Simulation summary

According to GGA-PBE, the (100) face of orthorhombic InAu$_3$ (No. 59) (7.2 Å film) has a DOS within ~0.2 eV of E$_F$ of 0.428 states/eV per atom.
According to BLYP, Cu has a DOS within ~0.2 eV of E$_F$ of 0.288 states/eV per atom and an average Fermi velocity of 11.31 10⁵ m/s.
At the GGA-PBE level, the (100) face of orthorhombic W$_2$Ta (No. 69) (4.8 Å film) (remark: doubtful: the cells may differ in a second way, such as a distortion that only some of them made, so their differences needn't come from the stated change) shows a DOS within ~0.2 eV of E$_F$ of 1.405 states/eV per atom.
At the BLYP level, α-Ga shows a DOS within ~0.2 eV of E$_F$ of 0.205 states/eV per atom and an average Fermi velocity of 7.810 10⁵ m/s.
At the GGA-PBEsol level, the (10-10) face of trigonal Al$_6$CuPt$_2$ (No. 164) (3.6 Å film) shows a DOS within ~0.2 eV of E$_F$ of 0.622 states/eV per atom.
At the r²SCAN level, the (100) face of tetragonal Ga$_2$Zr$_3$ (No. 127) (14.5 Å film) shows a DOS within ~0.2 eV of E$_F$ of 1.108 states/eV per atom.
At the r²SCAN level, trigonal SiAl$_2$ (No. 164) shows a DOS within ~0.2 eV of E$_F$ of 0.373 states/eV per atom and an average Fermi velocity of 14.32 10⁵ m/s.
At the GGA-PBE level, monoclinic PtIrGeSi (No. 11) shows a DOS within ~0.2 eV of E$_F$ of 0.156 states/eV per atom.
At the GGA-PBEsol level, the (11-20) face of rhombohedral V$_2$CO (No. 166) (4.4 Å film) shows a DOS within ~0.2 eV of E$_F$ of 0.840 states/eV per atom.
At the RPBE level, PbSiGe2 (R3m) shows a DOS within ~0.2 eV of E$_F$ of 0.156 states/eV per atom and an average Fermi velocity of 6.004 10⁵ m/s.
At the DFT-LDA level, rhombohedral Ba$_2$N (No. 166) shows a DOS within ~0.2 eV of E$_F$ of 0.660 states/eV per atom and an average Fermi velocity of 2.987 10⁵ m/s.
According to GGA-PBEsol, the (10-10) face of hexagonal CsC$_8$ (No. 191) (17.2 Å film) has a DOS within ~0.2 eV of E$_F$ of 0.403 states/eV per atom.
According to GGA-PBE, the (110) face of orthorhombic Sn$_4$Cu (No. 68) (11.3 Å film) (remark: doubtful) has a DOS within ~0.2 eV of E$_F$ of 0.467 states/eV per atom.
According to r²SCAN, the (111) surface of alpha-AuTi3 (Pm-3m) (11.6 Å film) has a DOS within ~0.2 eV of E$_F$ of 1.410 states/eV per atom.
At the GGA-PBEsol level, the (110) surface of NiSn (Pnma) (9.6 Å film) shows a DOS within ~0.2 eV of E$_F$ of 0.512 states/eV per atom.
According to PBE+D3, the (110) face of cubic CdAg$_2$Li (No. 225) (11.7 Å film) (remark: doubtful) has a DOS within ~0.2 eV of E$_F$ of 0.339 states/eV per atom.